| Crystal | Case | Theory | Remark | Quadrupole coupling C_Q of ¹⁷O [MHz] |
|---|---|---|---|---|
| amorphous InGaZnO4 with a low mass density of 5.24 g cm⁻³ | O atom (bonded to 3 In and 1 Zn at 2.03 to 2.26 Å), defect-free quenched configuration #5 | HSE06 on r2SCAN geometries | such values missed their lab check; a learned potential made the glass | -2.72 |